Simulation summary

monoclinic HfO2 (P21/c), interstitial Hf, charge -1, spin 1/2, about C1 symmetry, nucleus: Hf with 6 O at 2.11 to 2.50 Å and 3 Hf at 2.61 to 2.84 Å, part of the defect and with the most spin by DD-PBE0 on HSE06 geometries (remark: hardly checked against measurements for such a metal; the orbital term is left out, and may be large; the isotropic part lacks core polarization) → isotropic hyperfine coupling constant of ¹⁷⁷Hf 135 MHz, axial hyperfine constant b of hafnium-177 with A∥ = a + 2b 29.0 MHz